Calculated properties

Task: estimate the PBEsol+D3(BJ) result for a free-standing 2D crystal of SSeSn (P2/m, #10) (2L).
Answer: electron affinity 5.3 eV

Task: estimate the LDA result for the C3Hf2Zr(110) surface (I4/mmm, #139) (slab thickness = 9.3 Å) (remark: doubtful: it includes the strain energy of another functional's geometry).
Answer: surface energy 2.1 J/m2

Task: estimate the r2SCAN+D3(BJ) result for a neutral vacant Sr site (Va_Sr) in Nb2O7Sr2 (C2/m, #12) (33-atom cell, chemical potentials of the pure elements).
Answer: defect formation energy 11.2 eV

Task: estimate the r²SCAN result for Cd8Mg2S6SeTe3 (Pm, #6).
Answer: energy of formation -0.8 eV/atom

Task: estimate the r2SCAN+rVV10 result for the Rh6Sc5Zr(010) surface (Cmmm, #65) (slab thickness = 20.2 Å).
Answer: theoretical band gap 0.0 eV

Task: estimate the r²SCAN result for Fe8Ga3Ni (C2, #5) (well-separated dopants).
Answer: lattice constant a 9.836 Å, lattice constant b 9.011 Å, lattice constant c 6.620 Å and shortest distance between the two Ni atoms 4.169 Å

Q: What does AM05 give for the (11-20) surface of BaCa2Mg2In2 (R-3m) (7.6 Å film)?
A: The work function is 2.4 eV.

Task: estimate the MACE-MPA-0 (machine-learned potential) result for Hf4Ru5Sn (P4/mmm, #123).
Answer: bulk modulus 192 GPa

Task: estimate the BEEF-vdW result for Mg2La3Au3Sn (Amm2) (remark: doubtful: it includes the strain energy of another functional's geometry).
Answer: energy of formation -0.7 eV/atom

Q: What does r2SCAN+SOC give for the Rh2YZn4(100) surface (P42/mnm, #136) (slab thickness = 11.0 Å)?
A: The density of states within about 0.2 eV of the Fermi level is 0.327 states/eV per atom.

Q: What does r²SCAN give for ScGaNb2O8 (P-1)?
A: The volume is 11 Å³/atom.

Task: estimate the LDA result for a neutral O vacancy (1-fold site) in Na2TiGeO5 (P4/nmm) (36-atom cell, from the pure elements) (remark: doubtful: it includes the strain energy of another functional's geometry).
Answer: defect formation energy 6.2 eV

Q: What does r2SCAN+D3(BJ) give for SSbScSe2 (Pm, #6)?
A: The volume is 25 Å³/atom.

Task: estimate the r²SCAN result for a neutral vacant Te site (Va_Te) in Ag2HgSnTe4 (I-42m, #121) (32-atom cell, chemical potentials of the pure elements).
Answer: defect formation energy 1.1 eV

Q: What does vdW-DF2 give for the (110) surface of V2WRh (P4/mmm) (6.4 Å film) (remark: doubtful: it includes the strain energy of another functional's geometry)?
A: The surface energy is 2.1 J/m2.

Task: estimate the r2SCAN+SOC result for a Sc substitutional on Zr (Sc_Zr) (3-fold site) in AlC2Zr3 MAX phase (P63/mmc, #194) (with 16.7% scandium).
Answer: density of states within about 0.4 eV of the Fermi level 0.345 states/eV per atom

Q: What does HSE give for AgAs2 (P21/c, #14)?
A: The theoretical smallest direct gap is 1.244 eV and the hole mass (harmonic mean over directions) is 0.423 m_e.

Task: estimate the PET-OMat-S (machine-learned potential) result for Au substituting for Zn (site 1 of 3) in SrZn11 (I41/amd) (1 in 22).
Answer: substitution energy -0.6 eV

Task: estimate the HSE result for a Zr substitutional on Ti (Zr_Ti) (site 2 of 3) in C4HfSiTi6 (P-6m2, #187) (1 out of 24).
Answer: substitution energy 0.3 eV

Task: estimate the PBEsol+DMFT result for a neutral vacant Zn site (Va_Zn) in CoPd6Zn (P4/mmm, #123) (32-atom host supercell).
Answer: largest lasting moment of a d shell in the paramagnet 1.899 μB and largest instantaneous moment of a d shell 1.994 μB

Task: estimate the optB86b-vdW result for Pd5Te (C2/m) (remark: doubtful: it includes the strain energy of another functional's geometry).
Answer: energy of formation -0.2 eV/atom

Task: estimate the GGA-PBEsol result for the Ag5Al4(110) surface (I4/mmm, #139) (slab thickness = 12.3 Å).
Answer: surface energy 1.1 J/m2

Q: What does N12 give for the RuTa6W5(001) surface (Immm, #71) (slab thickness = 6.8 Å)?
A: The density of states within about 0.2 eV of the Fermi level is 1.117 states/eV per atom.

Q: What does PET-MAD-S 1.6 (machine-learned potential) give for a neutral Mg vacancy in MgSc2Au4Al (R-3m) (32-atom cell, from the pure elements)?
A: The defect formation energy is 1.8 eV.

Task: estimate the EAM (force field) result for the (10-10) surface of TiCu2 (P63/mmc) (4.2 Å film).
Answer: surface energy 1.7 J/m2

Task: estimate the r2SCAN+rVV10 result for the Al6CoGa2(10-10) surface (P-62m, #189) (slab thickness = 5.9 Å).
Answer: work function 4.5 eV

Task: estimate the GGA-PBEsol result for Y4SiSeS2 (P2/m).
Answer: density of states within about 0.4 eV of the Fermi level 0.331 states/eV per atom, shear modulus (Hill average) 54.30 GPa, Young's modulus (Hill average) 134.8 GPa and Poisson's ratio (Hill average) 0.241

Q: What does r²SCAN give for the BS2Se3Y6(010) surface (C2/m, #12) (slab thickness = 5.9 Å)?
A: The surface energy is 1.0 J/m2.

Task: estimate the HSE result for the (100) surface of RbLi2F3 (Immm) (5.8 Å film).
Answer: theoretical band gap 7.4 eV

Q: What does HSE give for a neutral vacant Ba site (Va_Ba) in BaIn2Y (P4/mmm, #123) (32-atom host supercell)?
A: The density of states within about 0.4 eV of the Fermi level is 0.524 states/eV per atom.

Q: What does HSE give for a (11-20) slab of BGa4P4Sb (thickness t ≈ 8 Å (ordered-cell indices), As substitution at the outermost P sites)?
A: The theoretical smallest direct gap is 1.137 eV.

Task: estimate the GGA-PBEsol result for B2W (R-3m, #166).
Answer: energy of formation -0.4 eV/atom